When ordered W0.75Mo0.25Se2 (space group Pmm2) (under uniaxial strain of +0.8% in the [100] direction) is calculated with rev-vdW-DF2, the first-shell Mo bond distance (max.) is 2.545 angstrom and the average transverse strain is -0.154 %.
We ran PBEsol on Mo6Ti (space group Fmmm) (-2.4% biaxial strain parallel to (010)) and found that its first-shell Mo bond distance (max.) is 2.744 angstrom and its relative change in the (010) interplanar spacing is 2.250 %.
We ran PBE+D3(BJ) on MoReS4 (space group Pm) (+3% biaxial strain parallel to (001)) and found that its first-shell Mo bond distance (max.) is 2.458 angstrom and its relative change in the (001) interplanar spacing is -2.419 %.
We ran PBE+D3(BJ) on WMoS2Se2 (space group Pm) (+1.5% biaxial strain in the (001) plane) and found that its first-shell Mo bond distance (max.) is 2.533 angstrom and its relative change in the (001) interplanar spacing is -0.828 %.